First-principles data

Ni(C2F3O2)(H2O)5⁺ (aq), octahedral, triplet, ligand bound by 1 carboxyl O; ligand, in any protonation state: trifluoroacetate / B3LYP-D4/C-PCM with no outer waters / r(Ni–O_carboxyl) 2.059 Å / minimum Ni–O(H2O) bond distance 2.078 Å / maximum Ni–O distance to coordinated water 2.098 Å
Ni(C2H3O2)(H2O)5⁺ (aq), octahedral, triplet, ligand bound by 1 carboxyl O; ligand, in any protonation state: acetate / B3LYP-D4/C-PCM with no outer waters / r(Ni–O_carboxyl) 2.039 Å / minimum Ni–O(H2O) bond distance 2.094 Å / maximum Ni–O distance to coordinated water 2.105 Å